DFT results

Q: What does PBE+D3(BJ) give for a 2D form of NbSe2Br2 (space group P-1, triclinic) (2L)?
A: The ionization energy is 5.12 eV.

Q: What does PET-MAD-S 1.6+D3(BJ) (machine-learned potential) give for NbP (space group I41md, tetragonal)?
A: The volume is 15.7 Å³ per atom.

Q: What does PBEsol give for the (110) surface of half-Heusler TiNiSn (space group F-43m) (4.1 Å film)?
A: The surface energy is 1.87 J/m².

Q: What does PBE give for monoclinic Ga2S3(010) surface (space group Cc, monoclinic) (13.1 Å thick film)?
A: The mean distance to the nearest neighbour is 2.270 Å, the distance between the film's outermost nuclei is 13.01 Å and the shortest distance between two atoms is 2.192 Å.

Task: estimate the optB88-vdW result for a 2D form of PtPBr (space group P3m1, trigonal) (2L) (remark: doubtful: it includes the strain energy of another functional's geometry).
Answer: cleavage energy 0.32 J/m²

Q: What does r2SCAN give for fluorite-type LaH2(110) surface (9.9 Å thick film)?
A: The density of states within about 0.2 eV of the Fermi level is 0.300 states/eV per atom.

Task: estimate the PBE result for a neutral O vacancy (next to 2 Mn and 1 V) in MnVO4 (space group Pmn21) (24-atom cell, from the pure elements).
Answer: formation energy 2.71 eV

Task: estimate the PBE+D3(BJ) result for Be2CdZnSe4 (space group Cm, monoclinic).
Answer: electron effective mass 0.17 electron masses

Task: estimate the PBE result for Ba2Sn(010) surface (space group Pnma, orthorhombic) (11.4 Å thick film).
Answer: ionization energy 2.44 eV

Q: What does PBE give for Co2Cu(001) surface (space group P2/m, monoclinic) (12.1 Å thick film)?
A: The magnetic moment is 1.13 μB per atom.

Q: What does GFN1-xTB (tight binding) give for Al6P2NAs3 (space group P31m, trigonal)?
A: The transverse speed of sound in a polycrystal is 3.111 km/s and the elastic Debye temperature is 383.9 K.

Task: estimate the WC result for Si7C (space group P-43m, cubic).
Answer: volume 17.4 Å³ per atom